First-principles data

We ran r2SCAN+rVV10 on MoF6 adsorbed on chlorinated monoclinic HfO2(-111) surface with 2.3 terminal and 6.9 bridging Cl atoms per nm² (1.31 nm² cell) (remark: includes the strain of a crowded layer) and found that its change in the cell's dipole moment on adsorption (positive if its positive end points outward) is 0.05 e Å, its zero-point correction to the adsorption energy is 0.01 eV and its harmonic entropy of adsorption (250 °C, 1 bar) is -138 J/(mol K).